First-principles data

1. beta-silicon nitride, (O_N–P_Si) defect complex, charge +1, spin 1/2, on the N site with 3 Si at a mean 1.73 Å, about Cs symmetry, nucleus: N with 1 P at 1.65 Å and 2 Si at 1.78 Å, 1.65 Å from the atom with the most spin: PBEsol on HSE06 geometries (remark: this charge is never the stable one) isotropic ¹⁴N hfcc 6.08 MHz, ¹⁴N anisotropic hyperfine constant b (A∥ = a + 2b) 7.36 MHz, C_Q(¹⁴N) -2.17 MHz, net spin within the atom's Voronoi cell 0.132 electrons
2. gallium nitride, Na_Ga defect, charge 0, spin 1, about Cs symmetry, nucleus: N with 3 Ga at 1.87 to 1.88 Å and 1 Na at 2.18 Å, 3.64 Å from the atom with the most spin: DD-PBE0 on HSE06 geometries isotropic ¹⁴N hfcc 1.94 MHz, ¹⁴N anisotropic hyperfine constant b (A∥ = a + 2b) 1.94 MHz, C_Q(¹⁴N) -1.92 MHz, net spin within the atom's Voronoi cell 0.079 electrons